Calculations on the Pb_Sn defect in triclinic SnZnCu2SSe3 in P1, No. 1 (substitution level 1/4) with r2SCAN yield a unit-cell edge length a of 5.642 angstrom, a lattice parameter b of 5.649 angstrom, a unit-cell parameter c of 6.902 angstrom, an average distance from the dopant site to its 4 nearest neighbors of 2.679 angstrom and a ΔV_atom/V_atom of 1.024 %. With r2SCAN, we obtain for orthorhombic Zn3Ca5 in Fmmm, No. 69 a unit-cell edge length a of 10.98 angstrom, a lattice parameter b of 10.98 angstrom and a unit-cell parameter c of 15.63 angstrom.